DFT results

Q: What does PBEsol on r²SCAN geometries give for Ca migration by the vacancy mechanism in Mo3Si in Pm-3n (on Mo's site, paired with a vacancy of Mo) (remark: not checked against measurements)?
A: The solute–vacancy binding enthalpy at 0 K (positive when the pair is bound) is 1.52 eV.

Task: estimate the optB86b-vdW on r²SCAN geometries result for vacancy-assisted sodium migration in ZrB2 in P6/mmm (occupying the Zr lattice site, associated with a missing Zr atom) (remark: not checked against measurements; may not be converged with the cell's size; a lower, disordered structure isn't counted).
Answer: solute–vacancy binding enthalpy at 0 K (positive when the pair is bound) -0.45 eV

Task: estimate the optB86b-vdW on r²SCAN geometries result for La migration by the vacancy mechanism in CoSi2 in Fm-3m (on Si's site, paired with a vacancy of Si) (remark: not checked against measurements; a structure wasn't relaxed in its final electronic state; the host rearranges differently round the pair and the lone vacancy).
Answer: solute–vacancy binding enthalpy at 0 K (positive when the pair is bound) 3.85 eV

Q: What does DFT-r2SCAN give for vacancy-assisted zirconium migration in Ru2Al3 in I4/mmm (occupying the Al lattice site, associated with a missing Al atom) (remark: not checked against measurements; a lower, disordered structure isn't counted)?
A: The solute–vacancy binding enthalpy at 0 K (positive when the pair is bound) is 0.05 eV.

Task: estimate the RPBE on r²SCAN geometries result for Nb migration by the vacancy mechanism in Pd2Si in P-62m (on Pd's site, paired with a vacancy of Pd) (remark: not checked against measurements).
Answer: solute–vacancy binding enthalpy at 0 K (positive when the pair is bound) 0.09 eV

Task: estimate the DFT-r2SCAN result for Os migration by the vacancy mechanism in TiB2 in P6/mmm (on Ti's site, paired with a vacancy of Ti) (remark: not checked against measurements; may not be converged with the cell's size).
Answer: solute–vacancy binding enthalpy at 0 K (positive when the pair is bound) 0.92 eV

Task: estimate the optB86b-vdW on r²SCAN geometries result for Cd migration by the vacancy mechanism in Al3Sc in Pm-3m (on Al's site, paired with a vacancy of Al) (remark: not checked against measurements).
Answer: solute–vacancy binding enthalpy at 0 K (positive when the pair is bound) 0.01 eV

Q: What does DFT-r2SCAN give for Na migration by the vacancy mechanism in MoP in P-6m2 (on Mo's site, paired with a vacancy of Mo) (remark: not checked against measurements; a structure wasn't relaxed in its final electronic state)?
A: The solute–vacancy binding enthalpy at 0 K (positive when the pair is bound) is 0.21 eV.

Q: What does optB86b-vdW on r²SCAN geometries give for Ni migration by the vacancy mechanism in PtAl2 in Fm-3m (on Al's site, paired with a vacancy of Al) (remark: not checked against measurements)?
A: The solute–vacancy binding enthalpy at 0 K (positive when the pair is bound) is 0.24 eV.

Task: estimate the DFT-r2SCAN result for Ti migration by the vacancy mechanism in IrO2 in P42/mnm (on Ir's site, paired with a vacancy of Ir) (remark: not checked against measurements).
Answer: solute–vacancy binding enthalpy at 0 K (positive when the pair is bound) 0.28 eV

Task: estimate the DFT-r2SCAN result for vacancy-assisted silver migration in TaN in P-62m (occupying the Ta lattice site, associated with a missing Ta atom) (remark: not checked against measurements; may not be converged with the cell's size).
Answer: solute–vacancy binding enthalpy at 0 K (positive when the pair is bound) 0.24 eV

Task: estimate the PBEsol on r²SCAN geometries result for vacancy-assisted cadmium migration in NbAl3 in I4/mmm (occupying the Al lattice site, associated with a missing Al atom) (remark: not checked against measurements).
Answer: solute–vacancy binding enthalpy at 0 K (positive when the pair is bound) -0.07 eV

Task: estimate the PBEsol on r²SCAN geometries result for vacancy-assisted iridium migration in RhSi in Pnma (at a Rh lattice site with a paired Rh vacancy, cell axes ordered b < a < c) (remark: not checked against measurements).
Answer: solute–vacancy binding enthalpy at 0 K (positive when the pair is bound) 0.11 eV

Task: estimate the DFT-r2SCAN result for vacancy-assisted potassium migration in TiSi2 in Cmcm (Si-site substitution plus Si vacancy, a < c < b cell convention) (remark: not checked against measurements).
Answer: solute–vacancy binding enthalpy at 0 K (positive when the pair is bound) 1.71 eV

Task: estimate the PBEsol on r²SCAN geometries result for vacancy-assisted platinum migration in NbN in P-6m2 (occupying the N lattice site, associated with a missing N atom) (remark: not checked against measurements).
Answer: solute–vacancy binding enthalpy at 0 K (positive when the pair is bound) 0.85 eV

Q: What does DFT-r2SCAN give for vacancy-assisted antimony migration in Ni2Si in Pnma (initial Sb substitution on the Ni sublattice with an Ni vacancy, most stable pair places Sb on a Si site, setting b < a < c) (remark: not checked against measurements; the host rearranges differently round the pair and the lone vacancy)?
A: The solute–vacancy binding enthalpy at 0 K (positive when the pair is bound) is 0.79 eV.

Task: estimate the RPBE on r²SCAN geometries result for vacancy-assisted scandium migration in MoSi2 in I4/mmm (occupying the Mo lattice site, associated with a missing Mo atom) (remark: not checked against measurements; may not be converged with the cell's size).
Answer: solute–vacancy binding enthalpy at 0 K (positive when the pair is bound) 0.16 eV

Q: What does DFT-r2SCAN give for Mo migration by the vacancy mechanism in RhAl in Pm-3m (on Rh's site, paired with a vacancy of Rh) (remark: not checked against measurements)?
A: The solute–vacancy binding enthalpy at 0 K (positive when the pair is bound) is -0.06 eV.

Q: What does PBEsol on r²SCAN geometries give for Cu migration by the vacancy mechanism in ScAl in Pm-3m (on Sc's site, paired with a vacancy of Sc) (remark: not checked against measurements; may not be converged with the cell's size)?
A: The solute–vacancy binding enthalpy at 0 K (positive when the pair is bound) is 0.13 eV.

Task: estimate the PBEsol on r²SCAN geometries result for vacancy-assisted nickel migration in Ta2AlC in P63/mmc (occupying the Al lattice site, associated with a missing Al atom) (remark: not checked against measurements).
Answer: solute–vacancy binding enthalpy at 0 K (positive when the pair is bound) -0.12 eV

Q: What does RPBE on r²SCAN geometries give for Cr migration by the vacancy mechanism in MoC in P-6m2 (on Mo's site, paired with a vacancy of Mo) (remark: not checked against measurements)?
A: The solute–vacancy binding enthalpy at 0 K (positive when the pair is bound) is 0.05 eV.

Q: What does DFT-r2SCAN give for Si migration by the vacancy mechanism in HfB2 in P6/mmm (on Hf's site, paired with a vacancy of Hf) (remark: not checked against measurements; may not be converged with the cell's size)?
A: The solute–vacancy binding enthalpy at 0 K (positive when the pair is bound) is 1.23 eV.

Task: estimate the PBEsol on r²SCAN geometries result for vacancy-assisted hafnium migration in NbB2 in P6/mmm (occupying the Nb lattice site, associated with a missing Nb atom) (remark: not checked against measurements).
Answer: solute–vacancy binding enthalpy at 0 K (positive when the pair is bound) 0.02 eV

Q: What does optB86b-vdW on r²SCAN geometries give for vacancy-assisted lanthanum migration in TiC in Fm-3m (occupying the Ti lattice site, associated with a missing Ti atom) (remark: not checked against measurements)?
A: The solute–vacancy binding enthalpy at 0 K (positive when the pair is bound) is 3.43 eV.

Q: What does PBEsol on r²SCAN geometries give for vacancy-assisted tin migration in OsAl in Pm-3m (occupying the Al lattice site, associated with a missing Al atom) (remark: not checked against measurements; in the lowest pair an atom of Os has filled the Al vacancy and left its own site empty)?
A: The solute–vacancy binding enthalpy at 0 K (positive when the pair is bound) is 0.50 eV.

Task: estimate the RPBE on r²SCAN geometries result for vacancy-assisted potassium migration in Mo2C in Pbcn (Mo-site substitution plus Mo vacancy, a < c < b cell convention) (remark: not checked against measurements).
Answer: solute–vacancy binding enthalpy at 0 K (positive when the pair is bound) 2.36 eV

Q: What does RPBE on r²SCAN geometries give for Ir migration by the vacancy mechanism in Ti5Si3 in P63/mcm (on Ti's site, paired with a vacancy of Ti) (remark: not checked against measurements)?
A: The solute–vacancy binding enthalpy at 0 K (positive when the pair is bound) is 0.31 eV.

Q: What does PBEsol on r²SCAN geometries give for vacancy-assisted cadmium migration in WSi2 in I4/mmm (occupying the Si lattice site, associated with a missing Si atom) (remark: not checked against measurements; may not be converged with the cell's size)?
A: The solute–vacancy binding enthalpy at 0 K (positive when the pair is bound) is -0.03 eV.

Q: What does RPBE on r²SCAN geometries give for vacancy-assisted osmium migration in Mo3Al in Pm-3n (occupying the Mo lattice site, associated with a missing Mo atom) (remark: not checked against measurements)?
A: The solute–vacancy binding enthalpy at 0 K (positive when the pair is bound) is 0.33 eV.

Task: estimate the optB86b-vdW on r²SCAN geometries result for vacancy-assisted tantalum migration in ZrSi2 in Cmcm (Zr-site substitution with a V_Zr partner, c < a < b setting) (remark: not checked against measurements).
Answer: solute–vacancy binding enthalpy at 0 K (positive when the pair is bound) 0.27 eV

Q: What does PBEsol on r²SCAN geometries give for vacancy-assisted antimony migration in Ni2Al3 in P-3m1 (starting from Sb_Ni + V_Ni, lowest-energy pair with Sb moved to the Al site) (remark: not checked against measurements; may not be converged with the cell's size; the host rearranges differently round the pair and the lone vacancy)?
A: The solute–vacancy binding enthalpy at 0 K (positive when the pair is bound) is 1.44 eV.

Q: What does optB86b-vdW on r²SCAN geometries give for vacancy-assisted platinum migration in IrSi in Pnma (at an Ir lattice site with a paired Ir vacancy, cell axes ordered b < a < c) (remark: not checked against measurements)?
A: The solute–vacancy binding enthalpy at 0 K (positive when the pair is bound) is 0.02 eV.